Task: estimate the GGA-PBEsol result for the band of the antisymmetric Si-Cl stretch of Cl bonded to Si (2 modes per cell) at the reacting site after the step SiCl4(g) → SiCl3* + Cl* (at two bonded surface atoms (bare Si and bare Si)) on otherwise hydrogen-covered silicon (110) face (lateral cell size 1.3 nm²) (remark: the product may have lower forms).
Answer: mean length of the stretching bonds 2.053 Å

Q: What does r2SCAN+rVV10 give for the band of the O-H stretch of hydrogen-bonded OH bonded to two Al (one mode per cell) at the reacting site before the step O-H* + O-SiMe2(NMe2)* → (O)2SiMe2* + HNMe2 (earlier: SiMe2(NMe2)2 binds at O-H and loses NMe2 as HNMe2) on hydroxylated α-Al2O3(0001) surface with 15.3 bridging OH groups per nm² (lateral cell size 1.4 nm²)?
A: The mean length of the stretching bonds is 0.990 Å, the Cartesian force constant between the bond's two atoms (along the bond) is 34.6 eV/Å² and the hydrogen-bond length from H to N is 1.68 Å.